Calculations on FeIn2Si [P63/mmc] with DFT-PBEsol yield a transverse speed of sound in a polycrystal of 1.741 km/s and an elastic Debye temperature of 223.9 K. With PET-OMAD-S (machine-learned potential), we obtain for Hg6S3SeTe2 [P3m1] a shear modulus (Hill average) of 12.97 GPa, a Young's modulus (Hill average) of 35.69 GPa, an elastic constant C11 of 64.64 GPa, an elastic constant C12 of 42.00 GPa, an elastic constant C13 of 34.71 GPa and an elastic constant C33 of 81.03 GPa.